Calculated properties

## ScTa₂Ru₅B₂ in Cmmm
r²SCAN results
absorptive part ε2 of the interband dielectric function averaged from 800 to 2500 nm: 14

## Ti4ZnAlN2 in P-6m2
r²SCAN results
absorptive part ε2 of the interband dielectric function averaged from 800 to 2500 nm: 40

## BaPt₄Ga₂ in P4₂/mnm
r²SCAN results
absorptive part ε2 of the interband dielectric function averaged from 800 to 2500 nm: 26

## La₂NbRh₄As₃ in P4̄m2
r²SCAN results
absorptive part ε2 of the interband dielectric function averaged from 800 to 2500 nm: 23

## Y₂IrPtIn₄ in Amm2
r²SCAN results
absorptive part ε2 of the interband dielectric function averaged from 800 to 2500 nm: 26

## Zr₃InN in Pmmm
r²SCAN results
absorptive part ε2 of the interband dielectric function averaged from 800 to 2500 nm: 30

## TiNb4B6 in Cmmm
r²SCAN results
absorptive part ε2 of the interband dielectric function averaged from 800 to 2500 nm: 39

## Zr₄Zn₃In in P4/mmm
r²SCAN results
absorptive part ε2 of the interband dielectric function averaged from 800 to 2500 nm: 33

## La₅RuGe₂ in Pbam
r²SCAN results
absorptive part ε2 of the interband dielectric function averaged from 800 to 2500 nm: 29

## Sc₄AsSe₄ in I4/m
r²SCAN results
absorptive part ε2 of the interband dielectric function averaged from 800 to 2500 nm: 2.3

## LiBaCu₂P₂ in P3̄m1
r²SCAN results
absorptive part ε2 of the interband dielectric function averaged from 800 to 2500 nm: 11

## Sc₂VRu₅B₂ in P4/mbm
r²SCAN results
absorptive part ε2 of the interband dielectric function averaged from 800 to 2500 nm: 34

## Yb2Ge in Pnma
r²SCAN results
absorptive part ε2 of the interband dielectric function averaged from 800 to 2500 nm: 23

## Ta₃InC in Cmcm
r²SCAN results
absorptive part ε2 of the interband dielectric function averaged from 800 to 2500 nm: 33

## ThRu₂Si₂ in I4/mmm
r²SCAN results
absorptive part ε2 of the interband dielectric function averaged from 800 to 2500 nm: 16

## Zr₂InSb₃ in P4̄m2
r²SCAN results
absorptive part ε2 of the interband dielectric function averaged from 800 to 2500 nm: 20